Calculated properties

formula, space group, case, method, remark, mean tensile surface stress (τ_11 + τ_22)/2 [N/m]
BaMg3Ge2, C2/m, "(010) surface, ending in BaMg3Ge2 over BaMg3Ge2", r²SCAN, -, 0.7
ScHf4N5, R-3m, "(10-11) surface, ending in half a plane of Sc over N", r²SCAN, -, 0.4
tetragonal Zr2Ba3Se7, I4/mmm, "(101) surface plane, terminated by a half layer of Ba over Se", r2SCAN+rVV10, -, 0.6
MgZnO2, P3m1, "(11-20) surface, ending in MgZnO2 over MgZnO2", r²SCAN, -, -0.4
Ag2SiS3, Cmc21, "(110) surface, ending in 2 S over Si", r²SCAN, -, -0.2
monoclinic Y5PTe5, C2/m, "(001) surface plane, terminated by a half layer of Te over Te and Y", r2SCAN+rVV10, -, 0.6
tetragonal Ga2InSc, P4/mmm, "(111) surface plane, terminated by Ga2InSc over Ga2InSc", r²SCAN, -, 2.6
K3Ta2S11, C2/c, "(11-1) surface, ending in KS over KS and S", r2SCAN+rVV10, -, 0.0
triclinic Ti6BaO13, P-1, "(100) surface plane, terminated by O over O and TiO", r²SCAN, -, -0.5
triclinic C14H14CuN4O8, P-1, "(01-1) surface plane, terminated by H over H (out of CH), C (out of CH), O, H (out of CH), CN, C (out of CH) and CH", r2SCAN+rVV10, -, 0.1
hexagonal GaLiGe, P63mc, "(10-10) surface plane, terminated by a half layer of Li over GaGe", r²SCAN, -, -0.5
NiPdSi2, Pmc21, "(010) surface, ending in Pd over Si", r²SCAN, -, 2.3
tetragonal Ba3GeO, I4/mcm, "(101) surface plane, terminated by a half layer of BaGe over Ba", r2SCAN+rVV10, -, 0.5
BaNbO3, P63/mmc, "(10-10) surface, ending in half a plane of Ba2O2 over 2 O", r²SCAN, "The ionisation energy lies outside the usual range, so it may be wrong", 0.0
cubic Al2Y6O, Fm-3m, "(110) surface plane, terminated by a half layer of Y over Y2Al2O", r²SCAN, -, 1.0
trigonal IrAlBiO6, P-31c, "(10-12) surface plane, terminated by 2 O over 2 O and AlIr", r²SCAN, -, -0.1